Simulation summary

| compound | case | method | remark | result |
|---|---|---|---|---|
| hydroxylated monoclinic HfO2(-111), with 2.3 terminal OH and 2.3 bridging OH per nm² | C atom (bonded to H and 2 C; one of 5 alike) of intact adsorbed aniline, coverage 0.76 per nm² | HSE06 ΔSCF on r2SCAN+rVV10 geometries | not checked against measurements | core-level C 1s binding-energy shift (relative to C bonded to H and 2 C in gaseous aniline, 1.39 and 1.40 Å from its heavy neighbours) 0.03 eV |
| amorphous 1:4:1 indium-gallium-zinc oxide | O atom (bonded to 3 Ga and 1 Zn; 3.27 Å from the defect) at interstitial H (charge -1; as H on metal; nearest metals Ga at 1.6 Å, Zn at 2.5 Å, Ga at 2.7 Å, In at 2.9 Å and In at 3.3 Å) | DFT (r2SCAN) | such values missed their lab check; a learned potential made the glass; usually not the lowest form at this charge; the sign means little, as η is near 1 | ¹⁷O quadrupolar coupling constant C_Q -2.37 MHz; asymmetry parameter η of the electric field gradient tensor 1 |